{"formula": "ordered Ga₀.₅Al₀.₅P", "sg": "#156", "case": "uniaxial strain ∥ [112̄0]: +2%", "xc": "GGA-PBEsol", "volume [Å³ per atom]": 20.5}